RPBE//r2SCAN+rVV10 run on biaxially strained H-covered Si(001)-(2×1), ε = −3.0%, neutral P atom on Si's site, 2.22 nm² supercell (remark: r2SCAN+rVV10 missed its lab check) finished: segregation energy from the ninth atomic layer to the sixth atomic layer (negative if favourable) = 0.01 eV, segregation energy from the ninth atomic layer to the top atomic layer, with that site's H gone to the gas as ½ H2 (negative if favourable) = -0.66 eV
HSE06-D3(BJ)//r2SCAN+rVV10 run on strained H:Si(001)-2×1 (ε∥ = +1.5%), neutral Sn atom on Si's site, cell area 2.44 nm² (remark: r2SCAN+rVV10 missed its lab check) finished: segregation energy from the ninth atomic layer to the sixth atomic layer (negative if favourable) = -0.02 eV
r2SCAN+rVV10 run on biaxially strained H-covered Si(001)-(2×1), ε = +3.0%, neutral Al atom on Si's site, 2.51 nm² supercell (remark: this method missed its lab check) finished: segregation energy from the ninth atomic layer to the sixth atomic layer (negative if favourable) = -0.01 eV, segregation energy from the ninth atomic layer to the top atomic layer, with that site's H gone to the gas as ½ H2 (negative if favourable) = -0.15 eV
r2SCAN+rVV10 run on bare germanium (001) wafer surface, 2×1 reconstructed, neutral As atom on Ge's site, 1.28 nm² supercell (remark: this method missed its lab check) finished: segregation energy from the ninth atomic layer to the sixth atomic layer (negative if favourable) = -0.17 eV
RPBE//r2SCAN+rVV10 run on bare germanium (001) wafer surface, 2×1 reconstructed, neutral Al atom on Ge's site, 1.28 nm² supercell (remark: r2SCAN+rVV10 missed its lab check; may include the trapping of the dopant's carrier) finished: segregation energy from the ninth atomic layer to the sixth atomic layer (negative if favourable) = -0.02 eV
RPBE//r2SCAN+rVV10 run on H-covered Si(001)-2×1, strained by −1.5% in its plane, neutral Ge atom on Si's site, 2.29 nm² cell (remark: r2SCAN+rVV10 missed its lab check) finished: segregation energy from the ninth atomic layer to the sixth atomic layer (negative if favourable) = 0.00 eV
RPBE//r2SCAN+rVV10 run on Cl-covered Ge(001)-2×1, neutral Sn atom on Ge's site, 1.28 nm² supercell (remark: r2SCAN+rVV10 missed its lab check) finished: segregation energy from the ninth atomic layer to the sixth atomic layer (negative if favourable) = -0.01 eV
rev-vdW-DF2//r2SCAN+rVV10 run on Cl-covered Si(001)-2×1, neutral Bi atom on Si's site, 2.36 nm² supercell (remark: r2SCAN+rVV10 missed its lab check) finished: segregation energy from the ninth atomic layer to the sixth atomic layer (negative if favourable) = 0.00 eV, segregation energy from the ninth atomic layer to the top atomic layer, with that site's Cl gone to the gas as ½ Cl2 (negative if favourable) = -0.22 eV
r2SCAN+rVV10 run on bare silicon (001) wafer surface, 2×1 reconstructed, neutral Sb atom on Si's site, 2.36 nm² supercell (remark: this method missed its lab check) finished: segregation energy from the ninth atomic layer to the sixth atomic layer (negative if favourable) = -0.13 eV
HSE06-D3(BJ)//r2SCAN+rVV10 run on Cl-covered Ge(001)-2×1, neutral P atom on Ge's site, 1.28 nm² supercell (remark: r2SCAN+rVV10 missed its lab check; its electronic state is in doubt) finished: segregation energy from the ninth atomic layer to the sixth atomic layer (negative if favourable) = -0.03 eV, segregation energy from the ninth atomic layer to the top atomic layer, with that site's Cl gone to the gas as ½ Cl2 (negative if favourable) = 0.55 eV
RPBE//r2SCAN+rVV10 run on Cl-covered Ge(001)-2×1, neutral B atom on Ge's site, 1.28 nm² supercell (remark: r2SCAN+rVV10 missed its lab check) finished: segregation energy from the ninth atomic layer to the sixth atomic layer (negative if favourable) = -0.01 eV, segregation energy from the ninth atomic layer to the top atomic layer, with that site's Cl gone to the gas as ½ Cl2 (negative if favourable) = 2.00 eV
HSE06-D3(BJ)//r2SCAN+rVV10 run on H-covered Ge(001)-2×1, neutral Sb atom on Ge's site, 1.28 nm² cell (remark: r2SCAN+rVV10 missed its lab check) finished: segregation energy from the ninth atomic layer to the sixth atomic layer (negative if favourable) = -0.05 eV, segregation energy from the ninth atomic layer to the top atomic layer, with that site's H gone to the gas as ½ H2 (negative if favourable) = -1.35 eV
HSE06-D3(BJ)//r2SCAN+rVV10 run on Br-covered Si(001)-2×1, neutral C atom on Si's site, 2.36 nm² supercell (remark: r2SCAN+rVV10 missed its lab check) finished: segregation energy from the ninth atomic layer to the sixth atomic layer (negative if favourable) = -0.03 eV
HSE06-D3(BJ)//r2SCAN+rVV10 run on Cl-covered Ge(001)-2×1, neutral Ga atom on Ge's site, 1.28 nm² supercell (remark: r2SCAN+rVV10 missed its lab check) finished: segregation energy from the ninth atomic layer to the sixth atomic layer (negative if favourable) = 0.00 eV, segregation energy from the ninth atomic layer to the top atomic layer, with that site's Cl gone to the gas as ½ Cl2 (negative if favourable) = 1.54 eV
HSE06-D3(BJ)//r2SCAN+rVV10 run on H-covered Si(001)-2×1, strained by −3.0% in its plane, neutral As atom on Si's site, 2.22 nm² cell (remark: r2SCAN+rVV10 missed its lab check; its electronic state is in doubt) finished: segregation energy from the ninth atomic layer to the sixth atomic layer (negative if favourable) = 0.02 eV, segregation energy from the ninth atomic layer to the top atomic layer, with that site's H gone to the gas as ½ H2 (negative if favourable) = -0.88 eV
HSE06-D3(BJ)//r2SCAN+rVV10 run on Cl-covered Ge(001)-2×1, neutral In atom on Ge's site, 1.28 nm² cell (remark: r2SCAN+rVV10 missed its lab check) finished: segregation energy from the ninth atomic layer to the sixth atomic layer (negative if favourable) = -0.02 eV, segregation energy from the ninth atomic layer to the top atomic layer, with that site's Cl gone to the gas as ½ Cl2 (negative if favourable) = 1.12 eV